Crystal, Symmetry, System, Functional, Remark, Result
MoPdNi2Ge2, P4mm, +1.8% shear strain between [110] and [001], PBEsol, -, average DOS within approximately ±0.2 eV of the Fermi level 0.853 states/eV per atom; elastic strain energy 0.747 meV atom⁻¹; stress in shear 1.038 GPa
Zr₄Ag₃Pt₅Sn₄, P4̄3m, -, PBEsol, without LO-TO splitting, maximum zone-center phonon frequency (no LO-TO splitting) 193 cm^-1
TaCuB, Cmcm, at a pressure of 8 GPa, r²SCAN, -, unit cell dimension a 3.227 Å; b 13.71 Å; c lattice constant 3.002 Å; crystal density 12.77 g/cm^3; average nearest-neighbour interatomic distance 2.170 Å; mean first-shell distance at the Cu site 2.419 Å
Ti2TaV3C4, P-3m1, at 8 GPa, PBEsol, -, net magnetization 0.16 μB per atom